Calculated properties

* MgHfN2 in I41/amd, (100) surface: r2SCAN+rVV10 ionisation energy 4.18 eV
* AlMgF₅ in C2/c, no. 15, (101̄) facet: r2SCAN ionisation energy 9.08 eV
* SnTlSbO₆ in P312, no. 149, (0001) facet: r2SCAN ionisation energy 7.56 eV
* Mg4Zn7O11 in Cc, (010) surface: r2SCAN ionisation energy 5.74 eV
* Cu₃Na₃As₂S₆ in I4̄3m, no. 217, (110) facet: r2SCAN ionisation energy 5.52 eV
* KAlSe2 in I4/mcm, (110) surface: r2SCAN ionisation energy 3.62 eV
* Ga5IrSi3O15 in P21/m, (001) surface: r2SCAN ionisation energy 6.63 eV
* B2CS in Pmc21, (010) surface: r2SCAN ionisation energy 5.22 eV
* Zn₂Mg₅O₇ in C2/m, no. 12, (311) facet: r2SCAN ionisation energy 5.26 eV
* SnSi₂O₆ in C2/c, no. 15, (110) facet: r2SCAN ionisation energy 7.58 eV
* TaSnO₄ in C2/c, no. 15, (100) facet: r2SCAN ionisation energy 6.39 eV
* α-PbO2-type SnO2 in Pbcn, (110) surface: r2SCAN+rVV10 ionisation energy 7.49 eV [expt.: SnO2 (P42/mnm): ionisation energy = 7.9 eV]